DFT results

- the aqueous cleavage of the Sn-O bond of Sn(CH3)(OH)2-OSn(OH)2CH3 (a cluster model of a tin-oxo resist) by HF, 3 further explicit waters, etchant at 1 mol/L, a path on which the metal first binds the new group: LC-ωPBE-D3(BJ)/SMD//B3LYP-D4 (remark: this method missed its lab check; includes the metal's uptake of water; the metal may hold too few waters; forms with a further bridge, which can be much lower, were left out) ΔG(separated reactants → reactant complex) at 25 °C -8.1 kJ/mol, Gibbs free energy of the first transition state (Sn-F bond formation) relative to the separated reactants at 25 °C -6.1 kJ/mol, free-energy difference at 25 °C (first intermediate, with the bond intact and a non-water entering group attached to the metal, minus separated reactants) -39.3 kJ/mol, ΔG(TS2, 2 H transfers) vs. separated reactants at 25 °C 2.4 kJ/mol, free energy of intermediate 2, with the bond unbroken and a new non-aqua ligand on the metal centre, relative to the isolated reactants at 25 °C -44.6 kJ/mol, free energy of the third transition state (3 hydrogen transfers) relative to the isolated reactants at 25 °C -5.9 kJ/mol
- amorphous Ga-Zn mixed oxide with a molar Ga-to-Zn ratio of 1:2, O atom (bonded to 1 Ga and 2 Zn; 2.97 Å from the defect) at an O vacancy holding two H (charge 0; as two H on metals; the missing O was bonded to 1 Ga and 3 Zn; nearest metals Zn at 1.6 Å, Ga at 1.9 Å, Zn at 1.9 Å, Zn at 3.0 Å and Zn at 3.2 Å): DFT-r2SCAN (remark: not checked against measurements; a learned potential made the glass; with the core hole its sign may differ) initial-state ΔBE(O 1s) vs. the O mean in the defect-free film -0.39 eV, O 1s binding energy shift without final-state effects, relative to the same atom in the absence of the defect 0.11 eV